First-principles data

HSE06 + SOC predicts that hole transport in potassium chlorostannate (K<sub>2</sub>SnCl<sub>6</sub>) (P2<sub>1</sub>/c, monoclinic) has a S (600 K, doping 1e+18 cm⁻³) of 800 μV K⁻¹, a S (600 K, doping 1e+19 cm⁻³) of 601 μV K⁻¹, a S (600 K, doping 1e+20 cm⁻³) of 403 μV K⁻¹ and a S (600 K, doping 1e+21 cm⁻³) of 206 μV K⁻¹.